Simulation summary

We ran r2SCAN+rVV10 on initially bare Cu(111), after adsorbing 27.3 O per nm² (0.66 nm² cell) (remark: a rebuilt layer, which a real surface needn't reach; from a provisional projection) and found that its mean O–Cu pair ICOHP for added O located more than 0.6 Å below the topmost of its 4 bonded Cu is -2.47 eV and its average ICOBI(O–Cu) (added O bound to 4 Cu, one or more of which sit over 0.6 Å above it) is 0.30.